Q: What does MACE-MPA-0+D3(BJ) (machine-learned potential) give for ZnAl4As4S [R3m]?
A: The V/N is 22.2 Å³ per atom.